Computed values

formula	symmetry	system	method	remark	result
ferroelectric NbLiO3	R3c	Bi substitutional on Li (Bi_Li), 1 out of 8	r²SCAN+rVV10	-	substitution energy 5.92 eV
VCo5	Cmmm	-	vdW-DF-cx	doubtful	theoretical band gap 0.00 eV
MgNi4As2	P42/mnm	(001) surface, 5.5 Å film	r²SCAN+rVV10	-	surface energy 1.78 J/m²
D019 WIr3	P63/mmc	-	MS1	-	density of states within about 0.4 eV of the Fermi level 0.537 states/eV per atom
YTiNbIr2	I-4m2	(100) surface, 8.6 Å film	DFT-r2SCAN	-	density of states within about 0.2 eV of the Fermi level 0.971 states/eV per atom
CoRh2Ru	R-3m	-	DFT-r2SCAN	-	bulk modulus 261 GPa
Ga4In6As3P3Sb4	C222	-	DFT-r2SCAN	-	density 5.304 g/cm³; mean distance to the nearest neighbour 2.558 Å; lattice constant a 6.046 Å; lattice constant b 30.35 Å; lattice constant c 6.048 Å; mean distance from As to its 4 nearest neighbours 2.616 Å
Ga2Mg2S2Se3	-	2D form	HISS	-	theoretical widest gap near the Fermi level 2.138 eV; theoretical gap between filled and empty levels 2.138 eV
Zn2AgSc	Fm-3m	-	HSE12s	-	density of states within about 0.2 eV of the Fermi level 0.315 states/eV per atom; mean Fermi velocity 7.064 10⁵ m/s
La2Rh2Ga	Cmce	(110) surface, 10.1 Å film	vdW-DF2	-	theoretical band gap 0.00 eV
(100)-oriented SrS3 surface	Aea2	thickness t = 16.9 Å	DFT-PBEsol	-	ionization energy 4.40 eV
BaLaNiRuO6	I-4	Fe substituting for Ru, 1 in 4	DFT-HSE06	doubtful: the cell isn't fully relaxed	theoretical widest gap near the Fermi level 1.863 eV; theoretical gap between filled and empty levels 1.863 eV; net spin moment of the cell 20 μB; largest spin moment on one atom 3.032 μB
TaTiSi2	-	(11-20) film, about 7 Å thick ({110} on the underlying cubic axes), with C for the outermost Si	vdW-DF-cx	-	density of states within about 0.2 eV of the Fermi level 0.622 states/eV per atom
In2CrAlO6	R3	-	MACE-MPA-0 (machine-learned potential)	-	shear modulus (Hill average) 84.73 GPa; Young's modulus (Hill average) 220.0 GPa; elastic constant C11 328.6 GPa; elastic constant C12 155.8 GPa; elastic constant C13 110.4 GPa; elastic constant C33 250.9 GPa
Mg3Rb2GeP4	C222	-	DFT-r2SCAN	-	theoretical widest gap near the Fermi level 1.199 eV; theoretical gap between filled and empty levels 1.199 eV
Mn2KRbCl6	Cmmm	-	DFT-r2SCAN	-	formation energy -1.89 eV per atom
CuPd2V	Cmmm	-	DFT-r2SCAN	-	volume 13.6 Å³ per atom
(010)-oriented TlI3 surface	Pnma	thickness t = 12.4 Å	DFT-HSE06	-	theoretical smallest direct gap 2.597 eV
Cr3Si	Pm-3n	Ta substituting for Cr, 1 in 24	DFT-r2SCAN	-	density of states within about 0.4 eV of the Fermi level 0.636 states/eV per atom
(110)-oriented HgBeS2 surface	I-42d	thickness t = 5.8 Å	DFT-PBEsol	-	electron affinity 4.03 eV
(110)-oriented MoW2ZrN2 surface	P4mm	thickness t = 4.3 Å	HSE12+SOC	doubtful: it includes the strain energy of another functional's geometry	surface energy 1.99 J/m²
Sn4SiGe5	Cm	Sb substitutional on Sn (Sb_Sn) (site 2 of 4), 1 out of 12	optB88-vdW	-	density of states within about 0.4 eV of the Fermi level 0.154 states/eV per atom
Al4In2N5As	P3m1	Zn substitutional on In (Zn_In) (site 1 of 2), 1 out of 6	r²SCAN+SOC	-	substitution energy -0.96 eV
Bi2Sr3Se6	R-3m	Sn substitutional on Bi (Sn_Bi), 1 out of 6	HSE06+D3(BJ)	doubtful	theoretical widest gap near the Fermi level 0.361 eV